Calculated properties

calcium tungsten oxide CaWO4 in P2/c | LAK (remark: doubtful: it includes the strain energy of another functional's geometry) | structural energy difference relative to the I41/a form: 44.84 meV/atom
lead tungsten oxide PbWO4 in Cmcm | optB88-vdW | structural energy difference relative to the I41/a form: 56.58 meV/atom
zircon-type ScVO4 | DFT (LDA) | structural energy difference relative to the I41/a form: -1.86 meV/atom
monoclinic YNbO4 | DFT-PBEsol | structural energy difference relative to the I41/a form: -6.17 meV/atom
strontium tungsten oxide SrWO4 in P2/c | PBE0 (remark: doubtful: it includes the strain energy of another functional's geometry) | structural energy difference relative to the I41/a form: 59.38 meV/atom